Calculated properties

At the LAK on r2SCAN geometries level, a Zn atom (neighbours O at 1.96, 2.06, 2.09 and 2.23 Å; nearest metal Zn at 2.72 Å; 5.21 Å from the defect) at an O vacancy holding one H (charge 0; as H on metal; the missing O was bonded to 2 Ga and 1 Zn; nearest metals Zn at 1.6 Å, Ga at 2.0 Å, Ga at 2.6 Å, Ga at 3.2 Å and Zn at 3.2 Å) in amorphous Ga-Zn oxide (Ga:Zn = 1:2) (remark: not checked against measurements; a learned potential made the glass; it may ionize in a larger cell; the isotropic part lacks core polarization; this form is never the stable one in HSE06) shows an isotropic ⁶⁷Zn hyperfine coupling constant of 136 MHz, a principal ⁶⁷Zn hyperfine coupling constant of smallest magnitude of 125 MHz, a ⁶⁷Zn hyperfine coupling A_yy (intermediate-magnitude principal value) of 128 MHz and a ⁶⁷Zn hyperfine tensor eigenvalue of greatest magnitude of 156 MHz.
At the rev-vdW-DF2 level, an ordered monolayer of the thiol C12H23F3S (R-SH → RS* + H*, R = 12,12,12-trifluorododecyl, H* on a surface anion) on clean AlN(101̄0) surface (1-molecule cell, 3.24 molecules/nm²) (remark: not checked against measurements) shows a reaction energy per molecule relative to the uncoated surface and gas-phase molecules (negative = favorable) of -3.99 eV and a monolayer formation energy per unit area from the uncoated surface and the gas (negative if favourable) of -12.9 eV/nm².
According to transition-state theory on r2SCAN+rVV10 with PBEsol's prefactor, a single Ag adatom at a close-packed step on vicinal Ta(110) (remark: this method missed its lab check on barriers; the program warned about an electronic state; the slab's magnetism may be an artefact) has a downhill hop rate across the step edge, per path, 25 °C of 530 s⁻¹, a downhill hop rate across the step edge, per path, 100 °C of 40000 s⁻¹, a downhill hop rate across the step edge, per path, 250 °C of 5.5e+06 s⁻¹ and a downhill hop rate across the step edge, per path, 400 °C of 8.5e+07 s⁻¹.
According to rev-vdW-DF2, the band of the Si-O stretch of O bonded to Mo and Si (mixed with the Si-O stretch of OH bonded to Si; Mo-O stretch of O bonded to Mo and Si; one mode per cell) at the reacting site after the step O-MoCl4* + N2H4 → O-MoCl3(NHNH2)* + HCl (earlier: MoCl5 binds at O-H and loses Cl as HCl) on (101)-oriented alpha-cristobalite SiO₂ with 4.9 Q3 Si-OH surface sites per nm² (1.6 nm² surface cell) (remark: such values missed their lab check in r2SCAN+rVV10; the product may have lower forms) has a ν̃_harm of 958 cm-1.
According to r2SCAN+rVV10, a free-standing (110) film of 8 cation layers cut from tetragonal (P42/nmc) HfO2 (indexed on a 3.6 × 3.6 × 5.2 Å cell, with 2 × (O replaced by 2 F) on each face per 26 Å² cell) (remark: not checked against measurements; the bare film is only metastable; it may have no barrier to the lower form; only metastable) has an E(products) − E(reactants) per O replaced by 2 F when the clean slab reacts with HF and liberates H₂O of -2.957 eV and an ionisation energy change ΔIE from the bare film (bulk band-edge reference, two-face average) of 0.01 eV.
According to r2SCAN on r2SCAN+rVV10 geometries, reacted Sn(NMe2)4 (split into C6H18N3Sn (on Cu) and C2H6N (on Cu)) on Cu(111) (clean surface) (areal coverage of 0.67 per square nanometer) (remark: other products may be lower) has a work function (WF) of the surface with the adsorbed species of 4.04 eV.
According to r²SCAN, an O atom (bonded to 1 Ga and 3 Zn; 3.98 Å from the defect) at interstitial H (charge +1; as a hydroxyl; nearest metals Zn at 2.4 Å, Ga at 2.4 Å, Zn at 2.6 Å, In at 2.7 Å and Ga at 3.3 Å) in amorphous InGaZnO_x (In/Ga/Zn molar ratio 1/1/4) (remark: such values missed their lab check; a learned potential made the glass; includes a lasting rearrangement of the glass; the sign means little, as η is near 1) has a C_Q(¹⁷O) of 1.82 MHz and an asymmetry parameter η of the electric field gradient tensor of 0.98.
At the CCSD(T)//ωB97X-D3(BJ) level, the gas-phase dissociative electron attachment e⁻ + Ni(NMe2)2 → Ni(NMe2)⁻ + NMe2 (remark: not checked against measurements; a ground state's spin is unsure) shows a thermochemical threshold at 0 K of 2.19 eV.
According to rev-vdW-DF2, CH3CHI adsorbed on Ir(111) precovered with 3.1 acac per nm² (1.61 nm² cell, acac: acetylacetonate) (remark: the layer rearranges into a higher form than its reference, and a lower one may exist; the layer has a lower arrangement that the search missed; the search may have missed a lower arrangement of the layer) has a nearest surface Ir distance from adsorbate C of 2.04 Å, a nearest surface Ir distance from adsorbate I of 2.67 Å, a length of the longest C-H bond within the adsorbed species of 1.11 Å, a C–C bond length in the adsorbate of 1.51 Å and an intramolecular C–I bond length of the adsorbed species of 2.31 Å.
At the transition-state theory on rev-vdW-DF2//r2SCAN+rVV10 level, the etch step (*Ge)(*GeH)(*Si)Si(OH) + HF(g) + HF(g) → (*Ge)(*Si)SiF(OH) + *GeH2 + HF(g) (HF breaking the Si-Ge dimer bond, with a second HF as the proton's relay) on (100) surface of Si₀.₅Ge₀.₅ whose dimers each carry OH on silicon and H on germanium, on alternate sides of the row (Si site, nearest neighbors before the step: O 1.66 Å, Si 2.36 Å, Ge 2.40 Å, Ge 2.46 Å, bond broken: 2.46 Å, cell area: 1.22 nm²) (remark: r2SCAN+rVV10 missed its lab check on barriers; a higher saddle may lie on the way; one random arrangement of the alloy) shows a log10(k/s⁻¹) for barrier crossing from the adsorbed state at 25 °C of -9.8, a log10(k/s⁻¹) for barrier crossing from the adsorbed state at 250 °C of -0.2 and a log10(k/s⁻¹) for barrier crossing from the adsorbed state at 600 °C of 5.0.
According to rev-vdW-DF2//r2SCAN+rVV10, the reaction Ni(Me2amd)* + Cl* + H(Me2amd)(g) → Ni(Me2amd)2* + HCl(g) (Me2amd = N,N'-dimethylacetamidinate) at the added Ni atom (originally bonded to 4 Cl) on NiCl₂(101̄4) with a single NiCl₂ unit added (1.44 nm² supercell) (remark: not checked against measurements; another spin state is close in energy; its electronic state is in doubt) has a reaction energy of the ligand's uptake of -0.72 eV.
At the r²SCAN level, a Ga atom (bonded to 5 O; 2.29 Å from the defect) at an O vacancy (charge 0; the missing O was bonded to 4 Ga; nearest metals Ga at 2.0 Å, Ga at 2.1 Å, Ga at 2.3 Å, Ga at 2.3 Å and Ga at 3.1 Å) in am-Ga₂O₃ (remark: such values missed their lab check; a learned potential made the glass) shows a ⁷¹Ga quadrupolar coupling constant C_Q of -19.4 MHz and an asymmetry parameter η of the electric field gradient tensor of 0.25.
At the BEEF-vdW on rev-vdW-DF2 geometries level, an ordered monolayer of the silanetriol C18H40O3Si (O-H* + R-Si(OH)3 → O-Si(OH)2R* + H2O, R = octadecyl) on hydroxylated monoclinic ZrO₂(1̄11) at a bridging-OH density of 4.5 nm⁻² (1-molecule cell, 2.25 molecules/nm²) (remark: not checked against measurements; the silanes aren't cross-linked; protons moved, so the layer isn't quite the equation's product; includes a rearrangement of the surface) shows a reaction energy per molecule relative to the uncoated surface and gas-phase molecules (negative = favorable) of -2.21 eV.
At the r²SCAN level, diffusion of interstitial Cl in TaB₂ (P6/mmm) (highest-energy transition state of 3D migration, Cl neighboring 2 B, host B off-site) (remark: the real crystal is probably full of vacancies, unlike this ideal one) shows a Cl Bader charge of -1.29 e and a Bader atomic volume of chlorine of 12.8 Å³.
At the r²SCAN level, C_Si at the coincidence-site-lattice interface between Si-terminated CoSi₂(111) and bcc Ta(110) (1 solute per 1.22 nm², 5:8 surface unit cell match, twist angle 24.7°, Ta strain 0.5% and -1.5%) (remark: this method missed its lab check; an idealized interface, with no sites tried inside the Ta; the conductor would break within itself first) shows a Rice-Wang strengthening energy per solute atom (positive = strengthening, negative = embrittling), solute remaining on the Ta surface of -1.02 eV and a solute-induced change in work of separation, with the solute on the Ta side after fracture of -0.13 J m-2.
According to r²SCAN, an O atom (bonded to 2 In, 1 Ga and 1 Zn; 3.42 Å from the defect) at an O vacancy holding one H (charge -1; as H on metal; the missing O was bonded to 3 In and 1 Zn; nearest metals In at 1.8 Å, In at 2.2 Å, Zn at 2.2 Å, In at 2.3 Å and Zn at 3.7 Å) in amorphous InGaZnO_x (In/Ga/Zn molar ratio 2/1/2) (remark: not checked against measurements; a learned potential made the glass; it may ionize in a larger cell; metals trap two of the electrons, and in HSE06 such forms are almost never as stable as charge +1; without the cell's charged background, about 0.2 eV higher per unit of positive charge; with the core hole its sign may differ) has a ΔE_B(O 1s, initial state) with respect to the pristine-film O average of -0.24 eV and an initial-state O 1s core-level binding energy shift relative to the same atom in the defect-free structure of -0.01 eV.